Task: estimate the DFT (r2SCAN) result for brittle cleavage parallel to the (011̄2) crystallographic plane of SiO₂ [P3₁21] (α-quartz, cut through a 0.23 Å interplanar gap, terminations O and Si) (remark: the indices depend on the axes' setting, which may be turned 180° about c from the usual one).
Answer: largest atomic magnetic moment (at a rigid opening of 1.4 Å) 0.37 μB, largest atomic magnetic moment (at a rigid opening of 2.6 Å) 0.70 μB and largest atomic magnetic moment (at a rigid opening of 3.6 Å) 0.72 μB